First-principles data

## Sc2RuCu (Fm-3m)
HSE06 results
formation energy: -0.54 eV per atom